Si2N2O [Cmc21], B on Si's site next to F on O's site, charge -1, spin 1/2, about C1 symmetry, nucleus: F with 1 Si at 1.69 Å, part of the defect, 1.69 Å from the atom with the most spin by r2SCAN on HSE06 geometries (remark: this charge is never the stable one; in a test radical the isotropic part was over 25% off the all-electron value) -> isotropic ¹⁹F hyperfine coupling a 646 MHz, axial ¹⁹F hyperfine coupling b (A∥ = a + 2b) 179 MHz
cubic yttrium(III) oxide, complex formed by a Zr-on-Y substitution and a F-on-O substitution (Zr_{Y}–F_{O}), charge +1, spin 1/2, on the Y site with 6 O at a mean 2.28 Å, about C1 symmetry, nucleus: F with 3 Y at 2.29 to 2.42 Å, part of the defect, 2.81 Å from the atom with the most spin by PBEsol on HSE06 geometries (remark: in a test radical the isotropic part was over 25% off the all-electron value) -> isotropic ¹⁹F hyperfine coupling a 168 MHz, axial ¹⁹F hyperfine coupling b (A∥ = a + 2b) 12.2 MHz
hafnium zirconate (HfZrO₄) [Pc, no. 7], complex formed by a Si-on-Hf substitution and a F-on-O substitution (Si_{Hf}–F_{O}), polar orthorhombic phase, Hf and Zr in alternate (001) planes, charge 0, spin 1/2, on the O site with 2 Hf and 1 Zr at a mean 2.11 Å, about C1 symmetry, nucleus: F with 1 Hf at 2.07 Å and 1 Zr at 2.19 Å, part of the defect, 2.64 Å from the atom with the most spin by hybrid DFT (HSE06) (remark: this charge is never the stable one; in a test radical the isotropic part was over 25% off the all-electron value) -> isotropic ¹⁹F hyperfine coupling a 234 MHz, axial ¹⁹F hyperfine coupling b (A∥ = a + 2b) 28.2 MHz
tetragonal zirconium orthosilicate (ZrSiO₄) [I4₁/amd, no. 141], complex formed by a Zr-site vacancy and a F-on-O substitution (V_{Zr}–F_{O}), charge 0, spin 1/2, about C1 symmetry, nucleus: F with 1 Si at 1.62 Å and 1 Zr at 2.48 Å, part of the defect, 3.17 Å from the atom with the most spin by r2SCAN on HSE06 geometries (remark: this charge is never the stable one; in a test radical the isotropic part was over 25% off the all-electron value) -> isotropic ¹⁹F hyperfine coupling a -1.58 MHz, axial ¹⁹F hyperfine coupling b (A∥ = a + 2b) 2.60 MHz
gallium(III) nitride (GaN), complex formed by F in an interstitial position and a Mn-on-Ga substitution (Fᵢ–Mn_{Ga}), charge +2, spin 1/2, about Cs symmetry, nucleus: F with 2 Ga at 1.91 Å and 1 N at 2.04 Å, part of the defect, 3.1 Å from the atom with the most spin by r2SCAN on HSE06 geometries (remark: may be spin-contaminated; in a test radical the isotropic part was over 25% off the all-electron value) -> isotropic ¹⁹F hyperfine coupling a -204 MHz, axial ¹⁹F hyperfine coupling b (A∥ = a + 2b) -75.0 MHz
β-gallia, complex formed by a Mg-on-Ga substitution and a F-on-O substitution (Mg_{Ga}–F_{O}), charge +1, spin 1/2, on the O site with 3 Ga at a mean 1.91 Å and the Ga site with 6 O at a mean 2.00 Å, about C1 symmetry, nucleus: F with 1 Ga at 1.90 Å and 1 Mg at 2.11 Å, part of the defect, 3.1 Å from the atom with the most spin by hybrid DFT (HSE06) (remark: in a test radical the isotropic part was over 25% off the all-electron value) -> isotropic ¹⁹F hyperfine coupling a -3.33 MHz, axial ¹⁹F hyperfine coupling b (A∥ = a + 2b) 1.57 MHz